Simulation summary

CsTi18Ga6C9O6 [P-31m] | r²SCAN | bulk modulus 107 GPa